Calculated properties

[AM05] Pd2CuSn2 in P-3m1, on the lattice of Pd2AgSn2: density of electronic states g(E) within roughly 0.2 eV on either side of the Fermi level = 0.304 states/eV per atom
[MS2] VCr2 in I4/mmm: density of electronic states g(E) within roughly 0.2 eV on either side of the Fermi level = 0.495 states/eV per atom, average Fermi velocity = 5.359 10⁵ m/s
[LDA] Ga2AlPSb2 in P3m1, -1.5% strain applied along the [1-100] axis: density of electronic states g(E) within roughly 0.2 eV on either side of the Fermi level = 0.046 states/eV per atom
[HSE06] RhPtZnGa in Pmmm: density of electronic states g(E) within roughly 0.2 eV on either side of the Fermi level = 0.173 states/eV per atom, VRH shear modulus G = 77.11 GPa, isotropic Young's modulus in the Voigt–Reuss–Hill (VRH) scheme = 204.8 GPa, polycrystalline Poisson's ratio ν (Hill average) = 0.328, aggregate compressional wave velocity VP = 4.828 km s⁻¹, aggregate shear-wave velocity VS = 2.443 km s⁻¹
[r2SCAN] ZrTiNi in P4/nmm: density of electronic states g(E) within roughly 0.2 eV on either side of the Fermi level = 1.027 states/eV per atom
[LAK] Sc3Ir2Ag in P4/mmm (remark: doubtful): density of electronic states g(E) within roughly 0.2 eV on either side of the Fermi level = 0.357 states/eV per atom
[optB88-vdW] MgYScPt2 in I-4m2, +1.5% biaxial strain parallel to (001), zero out-of-plane strain: density of electronic states g(E) within roughly 0.2 eV on either side of the Fermi level = 0.747 states/eV per atom
[BEEF-vdW] 1T-SiTe2 in P-3m1, uniaxial ε_[11-20] = +2%, ε⊥ = 0 (remark: doubtful): density of electronic states g(E) within roughly 0.2 eV on either side of the Fermi level = 0.479 states/eV per atom
[WC] NbAu2 in P6/mmm, at 8 GPa: density of electronic states g(E) within roughly 0.2 eV on either side of the Fermi level = 0.308 states/eV per atom, average Fermi velocity = 6.302 10⁵ m/s
[LDA] zinc-blende CuO, -2.4% strain applied along the [110] axis: density of electronic states g(E) within roughly 0.2 eV on either side of the Fermi level = 1.107 states/eV per atom, average Fermi velocity = 2.917 10⁵ m/s, strain energy per atom = 0.983 meV per atom, uniaxial stress (tension positive) = -1.224 GPa
[revTPSS] W3Mn in Fm-3m: density of electronic states g(E) within roughly 0.2 eV on either side of the Fermi level = 0.890 states/eV per atom, spin polarization near the Fermi level = 48.20 %, highest spin magnetic moment among all atomic sites = 1.653 μB
[rVV10] AuPt2Zn in I-4m2, -3% (001) biaxial strain: density of electronic states g(E) within roughly 0.2 eV on either side of the Fermi level = 0.720 states/eV per atom, average Fermi velocity = 3.923 10⁵ m/s
[r2SCAN] V2ZnN in P63/mmc: density of electronic states g(E) within roughly 0.2 eV on either side of the Fermi level = 0.658 states/eV per atom
[HISS] ZrInZn2 in I-4m2: density of electronic states g(E) within roughly 0.2 eV on either side of the Fermi level = 0.601 states/eV per atom, average Fermi velocity = 5.462 10⁵ m/s
[LDA] Zr2CoSi2 in Immm: density of electronic states g(E) within roughly 0.2 eV on either side of the Fermi level = 0.620 states/eV per atom
[PBEsol+SOC] Ta2W2Cu in I4/mmm: density of electronic states g(E) within roughly 0.2 eV on either side of the Fermi level = 0.646 states/eV per atom
[mBEEF] Zr2MoMg in P4/mmm: density of electronic states g(E) within roughly 0.2 eV on either side of the Fermi level = 0.897 states/eV per atom, average Fermi velocity = 3.401 10⁵ m/s
[vdW-DF-C09] TiRh2Ga in I4/mmm: density of electronic states g(E) within roughly 0.2 eV on either side of the Fermi level = 0.307 states/eV per atom, average Fermi velocity = 5.763 10⁵ m/s
[PBEsol] rock-salt InTe, +2.4% biaxial strain parallel to (111), zero out-of-plane strain: density of electronic states g(E) within roughly 0.2 eV on either side of the Fermi level = 0.499 states/eV per atom, average Fermi velocity = 9.380 10⁵ m/s, strain energy per atom = 10.55 meV per atom, average in-plane stress (tensile positive) = 2.279 GPa
[PBEsol] RbCoSe2 in I-4m2: density of electronic states g(E) within roughly 0.2 eV on either side of the Fermi level = 0.915 states/eV per atom
[r2SCAN+rVV10+SOC] TiMoS2Se2 in P-6m2: density of electronic states g(E) within roughly 0.2 eV on either side of the Fermi level = 0.390 states/eV per atom
[LDA] Ag4Al3 in Immm, -1% (001) biaxial strain: density of electronic states g(E) within roughly 0.2 eV on either side of the Fermi level = 0.257 states/eV per atom
[rMS-RPBEl] 1T-TiSe2 in P-3m1: density of electronic states g(E) within roughly 0.2 eV on either side of the Fermi level = 0.243 states/eV per atom, average Fermi velocity = 3.392 10⁵ m/s
[r2SCAN+D3(BJ)-ATM+SOC] La4BiAsSb2 in P2/m: density of electronic states g(E) within roughly 0.2 eV on either side of the Fermi level = 0.096 states/eV per atom
[PBEsol] NbRh4Al5 in P4/mmm: density of electronic states g(E) within roughly 0.2 eV on either side of the Fermi level = 0.308 states/eV per atom, VRH shear modulus G = 102.4 GPa, isotropic Young's modulus in the Voigt–Reuss–Hill (VRH) scheme = 261.6 GPa, C11 = 336.6 GPa, C12 = 120.2 GPa, C13 = 144.3 GPa
[r2SCAN+rVV10] RhPt in P4/mmm: density of electronic states g(E) within roughly 0.2 eV on either side of the Fermi level = 1.673 states/eV per atom, average Fermi velocity = 4.061 10⁵ m/s
[PBEsol] Sb3S2 in I4/mmm: density of electronic states g(E) within roughly 0.2 eV on either side of the Fermi level = 0.383 states/eV per atom
[LDA+SOC] LaRu2Al2 in I4/mmm: density of electronic states g(E) within roughly 0.2 eV on either side of the Fermi level = 0.570 states/eV per atom
[PBEsol+SOC] ZrTiNi2Ge4 in P4mm, at 10 GPa: density of electronic states g(E) within roughly 0.2 eV on either side of the Fermi level = 0.665 states/eV per atom
[r2SCAN+rVV10] TiCoAgCu in P4mm, at 4 GPa: density of electronic states g(E) within roughly 0.2 eV on either side of the Fermi level = 0.856 states/eV per atom, average Fermi velocity = 2.353 10⁵ m/s
[LDA] HfPd2Zn in P63/mmc: density of electronic states g(E) within roughly 0.2 eV on either side of the Fermi level = 0.504 states/eV per atom
[WC] VMo4 in R-3m: density of electronic states g(E) within roughly 0.2 eV on either side of the Fermi level = 0.549 states/eV per atom